Calculated properties

When an In atom (bonded to 4 O at 2.05 to 2.10 Å) in amorphous In-Ga-Zn-O (In:Ga:Zn = 5:1:6) (no defects, quench #2) is calculated with HSE06 on r2SCAN geometries (remark: such values missed their lab check, which had only other elements; a learned potential made the glass), the quadrupole coupling C_Q of ¹¹⁵In is 165 MHz.
We ran HSE06 on r2SCAN geometries on an In atom (bonded to 4 O at 2.03 to 2.11 Å) in amorphous In-Ga-Zn-O (In:Ga:Zn = 4:2:3) (no defects, quench #1) (remark: such values missed their lab check, which had only other elements; a learned potential made the glass) and found that its quadrupole coupling C_Q of ¹¹⁵In is 386 MHz.
We ran LAK on r2SCAN geometries on an In atom (bonded to 5 O; 3.89 Å from the defect) at interstitial H (charge -1; as H on metal; nearest metals Ga at 1.8 Å, In at 2.1 Å, Zn at 2.6 Å, Zn at 2.7 Å and In at 3.0 Å) in amorphous In-Ga-Zn oxide (In:Ga:Zn = 2:1:1) (remark: such values missed their lab check, which had only other elements; a learned potential made the glass; usually not the lowest form at this charge) and found that its quadrupole coupling C_Q of ¹¹⁵In is 298 MHz.
When an In atom (bonded to 6 O at 2.08 to 2.38 Å) in amorphous In-Ga-Zn-O (In:Ga:Zn = 10:1:1) (no defects, quench #4) is calculated with LAK on r2SCAN geometries (remark: such values missed their lab check, which had only other elements; a learned potential made the glass; the sign means little, as η is near 1), the quadrupole coupling C_Q of ¹¹⁵In is -151 MHz.
When an In atom (bonded to 5 O; 3.77 Å from the defect) at interstitial H (charge -1; as a hydroxyl; nearest metals Ga at 2.4 Å, In at 2.6 Å, In at 2.8 Å, Ga at 2.8 Å and In at 2.8 Å) in low-density a-InGaZnO4 (ρ = 5.53 g/cm³) is calculated with DFT (r2SCAN) (remark: such values missed their lab check, which had only other elements; a learned potential made the glass; the structure isn't a minimum in HSE06; metals trap two of the electrons, and in HSE06 such forms are almost never as stable as charge +1; includes a lasting rearrangement of the glass), the quadrupole coupling C_Q of ¹¹⁵In is -296 MHz and the field-gradient asymmetry η is 0.85.
When an In atom (with a share of the trapped electrons; neighbours O at 2.15, 2.15, 2.22 and 2.30 Å; nearest metal In at 2.98 Å; 1.91 Å from the defect) at an O vacancy (charge 0; the missing O was bonded to 4 In; nearest metals In at 1.7 Å, In at 1.9 Å, In at 2.4 Å, In at 2.7 Å and In at 3.5 Å) in amorphous In-Ga-Zn-O (In:Ga:Zn = 4:1:1) is calculated with LAK on r2SCAN geometries (remark: such values missed their lab check, which had only other elements; a learned potential made the glass), the quadrupole coupling C_Q of ¹¹⁵In is 302 MHz and the field-gradient asymmetry η is 0.57.
We ran DFT (r2SCAN) on an In atom (bonded to 6 O; 3.82 Å from the defect) at an O vacancy holding one H (charge +1; as H on metal; the missing O was bonded to 3 In and 1 Zn; nearest metals In at 1.9 Å, In at 2.5 Å, In at 2.5 Å, Zn at 2.6 Å and In at 3.3 Å) in amorphous In-Ga-Zn oxide (In:Ga:Zn = 5:1:3) (remark: such values missed their lab check, which had only other elements; a learned potential made the glass; includes a lasting rearrangement of the glass) and found that its quadrupole coupling C_Q of ¹¹⁵In is 105 MHz and its field-gradient asymmetry η is 0.51.
We ran HSE06 on r2SCAN geometries on an In atom (bonded to 4 O; 3.01 Å from the defect) at interstitial H (charge +1; as a hydroxyl; nearest metals Ga at 2.4 Å, In at 2.6 Å, In at 2.6 Å, Zn at 2.7 Å and In at 2.8 Å) in amorphous In-Ga-Zn-O (In:Ga:Zn = 3:1:2) (remark: such values missed their lab check, which had only other elements; a learned potential made the glass) and found that its quadrupole coupling C_Q of ¹¹⁵In is 232 MHz.
We ran HSE06 on r2SCAN geometries on an In atom (bonded to 5 O at 2.04 to 2.25 Å) in amorphous In-Ga-Zn-O (In:Ga:Zn = 1:1:2) (no defects, quench #5) (remark: such values missed their lab check, which had only other elements; a learned potential made the glass) and found that its quadrupole coupling C_Q of ¹¹⁵In is -268 MHz.
When an In atom (bonded to 5 O; 3.75 Å from the defect) at an O vacancy (charge +2; the missing O was bonded to 1 In and 3 Zn; nearest metals Zn at 2.2 Å, Zn at 2.6 Å, In at 2.7 Å, Zn at 2.7 Å and Zn at 3.3 Å) in amorphous In-Ga-Zn-O (In:Ga:Zn = 3:1:1) is calculated with HSE06 on r2SCAN geometries (remark: such values missed their lab check, which had only other elements; a learned potential made the glass), the quadrupole coupling C_Q of ¹¹⁵In is 203 MHz.
We ran HSE06 on r2SCAN geometries on an In atom (bonded to 6 O at 2.07 to 2.48 Å) in amorphous In-Ga-Zn-O (In:Ga:Zn = 2:2:1) (no defects, quench #3) (remark: such values missed their lab check, which had only other elements; a learned potential made the glass) and found that its quadrupole coupling C_Q of ¹¹⁵In is -291 MHz.
When an In atom (bonded to 6 O; 3.54 Å from the defect) at interstitial H (charge -1; as a hydroxyl; nearest metals In at 2.6 Å, In at 2.7 Å, In at 3.0 Å, In at 3.2 Å and In at 3.2 Å) in In2O3 in the amorphous phase is calculated with DFT (r2SCAN) (remark: such values missed their lab check, which had only other elements; a learned potential made the glass; it may ionize in a larger cell; metals trap two of the electrons, and in HSE06 such forms are almost never as stable as charge +1; includes a lasting rearrangement of the glass; the sign means little, as η is near 1), the quadrupole coupling C_Q of ¹¹⁵In is 187 MHz and the field-gradient asymmetry η is 0.94.
We ran DFT (r2SCAN) on an In atom (bonded to 5 O at 2.08 to 2.18 Å) in amorphous oxide of In and Ga in the atomic ratio 3:1 (no defects, quench #4) (remark: such values missed their lab check, which had only other elements; a learned potential made the glass) and found that its quadrupole coupling C_Q of ¹¹⁵In is 182 MHz and its field-gradient asymmetry η is 0.45.
We ran DFT (r2SCAN) on an In atom (bonded to 5 O at 2.06 to 2.44 Å) in amorphous In-Ga-Zn-O (In:Ga:Zn = 1:2:1) (no defects, quench #1) (remark: such values missed their lab check, which had only other elements; a learned potential made the glass) and found that its quadrupole coupling C_Q of ¹¹⁵In is -302 MHz and its field-gradient asymmetry η is 0.25.
When an In atom (bonded to 5 O at 2.11 to 2.25 Å) in amorphous In-Zn oxide (In:Zn = 1:2) (defect-free, quenched sample 1) is calculated with LAK on r2SCAN geometries (remark: such values missed their lab check, which had only other elements; a learned potential made the glass), the quadrupole coupling C_Q of ¹¹⁵In is 255 MHz.
When an In atom (bonded to 5 O; to 4 O without the defect; 3.31 Å from the defect) at an O vacancy (charge +2; the missing O was bonded to 3 In and 1 Ga; nearest metals Ga at 2.0 Å, In at 2.3 Å, In at 2.5 Å, In at 2.7 Å and In at 3.3 Å) in amorphous oxide of In and Ga in the atomic ratio 1:1 is calculated with DFT (r2SCAN) (remark: such values missed their lab check, which had only other elements; a learned potential made the glass), the quadrupole coupling C_Q of ¹¹⁵In is 259 MHz and the field-gradient asymmetry η is 0.42.
When an In atom (bonded to 5 O at 2.11 to 2.33 Å) in amorphous In-Ga-Zn-O (In:Ga:Zn = 2:1:2) (no defects, quench #1) is calculated with r2SCAN with semicore states (remark: such values missed their lab check, which had only other elements; a learned potential made the glass), the quadrupole coupling C_Q of ¹¹⁵In is 168 MHz.
We ran HSE06 on r2SCAN geometries on an In atom (bonded to 5 O; 3.87 Å from the defect) at interstitial H (charge +1; as a hydroxyl; nearest metals Ga at 2.5 Å, Zn at 2.5 Å, Zn at 2.5 Å, Zn at 2.6 Å and Zn at 2.9 Å) in amorphous In-Ga-Zn-O (In:Ga:Zn = 1:1:4) (remark: such values missed their lab check, which had only other elements; a learned potential made the glass) and found that its quadrupole coupling C_Q of ¹¹⁵In is 257 MHz.
We ran r2SCAN with semicore states on an In atom (bonded to 6 O at 2.11 to 2.32 Å) in amorphous In-Ga oxide (In:Ga = 2:1) (defect-free, quenched sample 2) (remark: such values missed their lab check, which had only other elements; a learned potential made the glass) and found that its quadrupole coupling C_Q of ¹¹⁵In is -180 MHz.
We ran r2SCAN with semicore states on an In atom (bonded to 6 O at 2.15 to 2.28 Å) in amorphous oxide of In and Zn in the atomic ratio 2:1 (no defects, quench #2) (remark: such values missed their lab check, which had only other elements; a learned potential made the glass) and found that its quadrupole coupling C_Q of ¹¹⁵In is 105 MHz.